Calculated properties

Q: What does r2SCAN meta-GGA give for vacancy-trapped nitrogen in Pt (platinum) (Fm3̄m, no. 225) (N next to 4 Pt) (remark: run without spin, though r2SCAN would give the crystal moments)?
A: The Bader charge of N is -0.66 e and the Bader volume of N is 7.1 Å³.